Simulation summary

Compound; Space group; Method; Atomic volume [Å^3/atom]
CuSe2Cl; P21/c, no. 14; r2SCAN+rVV10; 23